First-principles data

Formula & Space group & System & Theory & Remark & Result \\
\hline
monoclinic ZrO2 & P21/c & C on O's site next to Ti on Zr's site & HSE & some electrons of C_O–Ti_Zr(-3) may be the host's own & (2-/3-) defect level above the top of the valence band 4.76 eV; (2-/3-) defect level below the bottom of the conduction band 0.45 eV \\
FeAsS & P21/c & Fe vacancy & r²SCAN with HSE06 band edges & further charges may be stable & emission FWHM at 300 K for hole capture in charge state 0 0.21 eV \\
tungsten disulfide (WS$_2$) & P-6m2 & S-on-W antisite defect (S$_\text{W}$), site 2h at 1/3 2/3 0.32 & r²SCAN+rVV10 with HSE06 band edges & further charges may be stable & (0/-) defect level above the top of the valence band 0.92 eV; (0/-) defect level below the bottom of the conduction band 0.76 eV; (-/2-) defect level above the top of the valence band 1.31 eV; (-/2-) defect level below the bottom of the conduction band 0.37 eV \\
wurtzite aluminum nitride & - & O on the N site adjacent to Sc on the Al site (O$_\text{N}$–Sc$_\text{Al}$) & HSE & shallow levels aren't counted & most positive stable net charge 1 e; lowest stable charge state q$_{min}$ -1 e \\